First-principles data

wurtzite gallium nitride [P63mc, no. 186], (Ca_Ga + B_Ga) complex, most stable configuration of each charge state
functional: DFT-HSE06
remark: not checked against measurements
V_rel (q = 0): 5.0 Å3
strain derivative of the formation energy in charge state 0 under tensile biaxial strain in the (001) plane: -164 meV/%
minimum ∂E_form/∂ε over orientations, uniaxial tension along [100] with lateral relaxation, charge state 0: -101 meV/%
maximum ∂E_form/∂ε over orientations, uniaxial tension along [100] with lateral relaxation, charge state 0: 34 meV/%